formula	symmetry	case	method	ΔHf [eV/atom]
Sr2ScGaO5	Ima2	-	r²SCAN	-3.08
triclinic Ga2Pt4Zr4SbHTe	#1	no spin	r²SCAN	-0.93
trigonal Ga3CuCo	#164	-	r²SCAN	-0.19
monoclinic ZnBa2Cl6	#4	-	r²SCAN	-2.41
tetragonal InLiI2	#141	-	r2SCAN+rVV10	-0.87
monoclinic Rb3MoO5H	#5	-	r²SCAN	-2.00
monoclinic AuPt9	#12	-	r2SCAN+rVV10	0.02
alpha-LiGaO2	R-3m	-	r2SCAN+rVV10	-2.23
cubic NiPb3F4	#215	-	r2SCAN+U	-1.38
triclinic Ag4Ba3S5	#2	-	r2SCAN+rVV10	-1.27
orthorhombic GaAuBa2	#38	-	r²SCAN	-0.59
NaBiF6	R-3	-	r2SCAN+rVV10	-2.37
tetragonal Re2VSi2	#139	-	r²SCAN	-0.45
LiSrCuSe2	Pnma	-	r2SCAN+rVV10	-1.39
Ba2Ru	Fm-3m	-	GGA-PBE	0.44
rhombohedral PtRu4Ti3Ge2	#166	-	r²SCAN	-0.68
tetragonal InTh2Ge2	#127	-	r²SCAN	-0.64
MoSb2	C2/m	-	r²SCAN	0.01
trigonal Cd2HfB	#164	-	r²SCAN	-0.42
tetragonal strontium trisulfide (SrS3)	#113	-	r²SCAN	-1.19
tetragonal TlSbO2	#82	-	r2SCAN+rVV10	-1.21
orthorhombic ScSBr	#59	-	r2SCAN+D4	-2.12
rhombohedral ordered PbTe0.5Se0.5	#166	-	r2SCAN+rVV10	-0.57
rhombohedral Al4Ba5Si4H6	#160	-	r2SCAN+rVV10	-0.57